First-principles data

We ran RPBE on a regular Si-Si bond near the SiO<sub>2</sub>/strained-Si<sub>0.5</sub>Ge<sub>0.5</sub>(001) interface (lattice-matched in plane to Si) (1.6 Å into the Si0.5Ge0.5 from interface 1, total charge 0, reaction: Si-Si + NH3 → Si-NH2 + H-Si) (remark: one path at one site in one model; an end point may not be fully relaxed; not checked against measurements) and found that its energy of the transition state relative to the neutral site alone and NH3 in the gas is 3.49 eV and its energy of the final state relative to the neutral site alone and NH3 in the gas is 1.96 eV.
When an O vacancy near the interface of SiO2 on Si0.75Ge0.25(001) strained to Si (2.0 Å into the amorphous SiO2 from interface 1, total charge 0, reaction: Si-Si + NH3 → Si-NH2 + H-Si) is calculated with r2SCAN+rVV10 (remark: one path at one site in one model; an end point may not be fully relaxed; may include a change elsewhere in the stack; more than one step, with one saddle converged; not checked against measurements), the energy of the transition state relative to the neutral site alone and NH3 in the gas is 0.61 eV.